First-principles data

crystal & case & method & remark & ETS − E(gas-phase reactant) [eV] \\
\hline
reaction Ru(C6H6)(tmm)* → Ru(CH2C(CH)CH2)(C6H6)* + H* on Ru(0001) precovered with 7.5 CO per nm² & 1.59 nm² cell, tmm: trimethylenemethane & RPBE//rev-vdW-DF2 & any barrier to entering the layer is left out & 1.46 \\